Calculated properties

Compound & Space group & System & Method & Remark & Result \\
\hline
C2SiTi2W & P6_3/mmc & - & PBEsol+DMFT & - & largest persistent d-electron local moment in the paramagnet 0.090 μ_B; largest unscreened (instantaneous) d-shell local moment 1.560 μ_B \\
Ba2LaO6Ta & R-3 & - & DD-RSH-CAM & - & computed max. energy gap near E_F 6.270 eV; computed ε(lowest unoccupied) − ε(highest occupied) 6.270 eV \\
Ni2V3 & Fmmm & - & r2SCAN & - & computed energy band gap 0.00 eV \\
AlClS & P3m1 & 2D slab, 2-layer & LDA & doubtful & valence band maximum below the vacuum level 7.85 eV \\
CoIr2Ru2 & Immm & - & mBEEF & - & average DOS within approximately ±0.4 eV of the Fermi level 0.925 states/eV per atom; DOS spin polarization near E_F -4.66 %; maximum local spin moment 1.606 μ_B \\
Ga3Zn7 & P-1 & neutral Vac_Zn (site 2 of 4), periodic cell with 30 atoms & PBEsol & doubtful & average DOS within approximately ±0.4 eV of the Fermi level 0.269 states/eV per atom \\
IrCuAl & I4mm & - & r2SCAN & - & a 2.995 Å; cell parameter along the c axis 8.719 Å; volumetric mass density 12.01 g cm⁻³; mean nearest-neighbour (NN) spacing 2.533 Å; mean separation ⟨d⟩ between iridium and its 8 closest neighbors 2.586 Å \\
MgSe3Zn2 & I-4m2 & - & LDA & - & m_e* 0.11 mₑ \\
NbSSe2Sn2Te3 & Cm & - & HSE06+D3(BJ) & doubtful: it includes the strain energy of another functional's geometry & ΔE_mix vs. C2/m NbSn2S4Se2 and C2/m NbSn2Te4Se2 -5.098 meV per atom \\
Al9BaNi2 & P6/mmm & Ag_Ni, 1/4 substitution & MACE-MPA-0 (machine-learned potential) & - & substitution energy 2.46 eV \\
FeSi-type RuSi & P213 & Nb substituting for Ru, 1 in 16 & r2SCAN & - & substitution energy 1.06 eV \\
La2MgN2 & I4/mmm & (110) face, d_slab = 10.6 Å & HSE06 & - & average DOS within approximately ±0.2 eV of the Fermi level 0.263 states/eV per atom \\
Sc5Ag4Si & P4/mmm & - & r2SCAN & - & average DOS within approximately ±0.4 eV of the Fermi level 0.872 states/eV per atom \\
In3La3NiPt2 & P31m & neutral In_i, 27-atom supercell, referenced to the pure elements & optB86b-vdW & doubtful: it includes the strain energy of another functional's geometry & E_form 2.58 eV \\
ordered Mg1.5Zn0.5IrSi & P3m1 & Cd_Mg (next to 4 Ir, 4 Mg and 3 Si), 1/12 substitution & mBEEF & doubtful: it includes the strain energy of another functional's geometry & substitution energy 0.58 eV \\
ordered Sr0.5Ca0.5LaAgTe3 & Pm & - & TM & - & enthalpy of formation -1.29 eV per atom \\